{"compound": "a-InGaZnO (In:Ga:Zn = 2:3:1)", "system": "Ga atom (neighbours O at 1.82, 1.87 and 1.89 Å; nearest metal Zn at 2.79 Å; 2.0 Å from the defect) with the most spin in its sphere at an O vacancy (charge +1; the missing O was bonded to 1 In and 2 Ga; nearest metals In at 1.4 Å, Ga at 2.0 Å, Ga at 2.4 Å, In at 3.3 Å and Zn at 3.5 Å)", "method": "HSE06 on r²SCAN geometries", "remark": "not checked against measurements; a learned potential made the glass; this method's Ga and In couplings were 30 to 70% too small in two measured radicals; the isotropic part lacks core polarization; this form is never the stable one in HSE06", "isotropic ⁶⁹Ga hyperfine coupling [MHz]": 1355, "principal ⁶⁹Ga hyperfine value (smallest in size) [MHz]": 1291, "principal ⁶⁹Ga hyperfine value (middle in size) [MHz]": 1292, "principal ⁶⁹Ga hyperfine value (largest in size) [MHz]": 1482}
{"compound": "amorphous Ga-Zn oxide (Ga:Zn = 1:1)", "system": "Ga atom (neighbours O at 1.86, 1.86 and 1.89 Å; H at 1.69 Å; nearest metal Zn at 2.82 Å; 1.69 Å from the defect) at an O vacancy holding one H (charge 0; as H on metal; the missing O was bonded to 1 Ga and 2 Zn; nearest metals Ga at 1.7 Å, Zn at 2.0 Å, Zn at 2.1 Å, Ga at 2.9 Å and Zn at 3.3 Å)", "method": "HSE06 on r²SCAN geometries", "remark": "not checked against measurements; a learned potential made the glass; it may ionize in a larger cell; this method's Ga and In couplings were 30 to 70% too small in two measured radicals; the isotropic part lacks core polarization; this form is never the stable one in HSE06", "isotropic ⁶⁹Ga hyperfine coupling [MHz]": 75.0, "principal ⁶⁹Ga hyperfine value (smallest in size) [MHz]": 57.0, "principal ⁶⁹Ga hyperfine value (middle in size) [MHz]": 64.0, "principal ⁶⁹Ga hyperfine value (largest in size) [MHz]": 105}
{"compound": "amorphous Ga-Zn-O with Ga:Zn = 5:1", "system": "Ga atom (neighbours O at 1.79, 1.83, 1.89 and 1.89 Å; nearest metal Ga at 3.00 Å; 4.53 Å from the defect) at an O vacancy with one H 2.2 Å away (charge 0; as H on metal; the missing O was bonded to 2 Ga and 1 Zn; the metals nearest to the vacant site are Ga at 1.8 Å, Ga at 2.0 Å, Zn at 2.4 Å, Ga at 3.1 Å and Ga at 3.1 Å)", "method": "HSE06 on r²SCAN geometries", "remark": "not checked against measurements; a learned potential made the glass; this method's Ga and In couplings were 30 to 70% too small in two measured radicals; the isotropic part lacks core polarization; this form is never the stable one in HSE06", "isotropic ⁶⁹Ga hyperfine coupling [MHz]": 52.6, "principal ⁶⁹Ga hyperfine value (smallest in size) [MHz]": 48.9, "principal ⁶⁹Ga hyperfine value (middle in size) [MHz]": 49.5, "principal ⁶⁹Ga hyperfine value (largest in size) [MHz]": 59.3}
{"compound": "amorphous Ga-Zn-O with Ga:Zn = 1:2", "system": "Ga atom (neighbours O at 1.83, 1.89 and 1.93 Å; nearest metal Zn at 2.74 Å; 2.14 Å from the defect) with the most spin in its sphere at an O vacancy holding one H (charge 0; as H on metal; the missing O was bonded to 2 Ga and 1 Zn; nearest metals Zn at 1.7 Å, Ga at 2.1 Å, Ga at 2.1 Å, Ga at 3.4 Å and Zn at 3.4 Å)", "method": "r2SCAN", "remark": "not checked against measurements; a learned potential made the glass; it may ionize in a larger cell; this method's Ga and In couplings were 30 to 70% too small in two measured radicals; the isotropic part lacks core polarization; this form is never the stable one in HSE06", "isotropic ⁶⁹Ga hyperfine coupling [MHz]": 3187, "principal ⁶⁹Ga hyperfine value (smallest in size) [MHz]": 3116, "principal ⁶⁹Ga hyperfine value (middle in size) [MHz]": 3118, "principal ⁶⁹Ga hyperfine value (largest in size) [MHz]": 3327}
{"compound": "amorphous form of InGaZnO₄", "system": "Ga atom (neighbours O at 1.86, 1.86, 1.89 and 2.19 Å; H at 1.74 Å; nearest metal Zn at 3.03 Å; 1.74 Å from the defect) at an O vacancy holding one H (charge 0; as H on metal; the missing O was bonded to 2 In and 1 Zn; nearest metals In at 2.0 Å, In at 2.0 Å, Zn at 2.2 Å, Ga at 2.9 Å and Ga at 3.0 Å)", "method": "LAK on r²SCAN geometries", "remark": "not checked against measurements; a learned potential made the glass; it may ionize in a larger cell; the isotropic part lacks core polarization; this form is never the stable one in HSE06", "isotropic ⁶⁹Ga hyperfine coupling [MHz]": 65.1, "principal ⁶⁹Ga hyperfine value (smallest in size) [MHz]": 57.1, "principal ⁶⁹Ga hyperfine value (middle in size) [MHz]": 57.5, "principal ⁶⁹Ga hyperfine value (largest in size) [MHz]": 80.8}
{"compound": "amorphous In-Ga oxide (In:Ga = 1:5)", "system": "Ga atom (neighbours O at 1.87, 1.87, 2.07 and 2.12 Å; nearest metal Ga at 2.97 Å; 3.71 Å from the defect) with the most spin in its sphere at an O vacancy holding one H (charge 0; as H on metal; the missing O was bonded to 1 In and 2 Ga; nearest metals Ga at 1.8 Å, Ga at 2.2 Å, In at 2.2 Å, Ga at 2.9 Å and Ga at 3.3 Å)", "method": "r2SCAN", "remark": "not checked against measurements; a learned potential made the glass; it may ionize in a larger cell; this method's Ga and In couplings were 30 to 70% too small in two measured radicals; the isotropic part lacks core polarization; this form is never the stable one in HSE06", "isotropic ⁶⁹Ga hyperfine coupling [MHz]": 2878, "principal ⁶⁹Ga hyperfine value (smallest in size) [MHz]": 2809, "principal ⁶⁹Ga hyperfine value (middle in size) [MHz]": 2813, "principal ⁶⁹Ga hyperfine value (largest in size) [MHz]": 3011}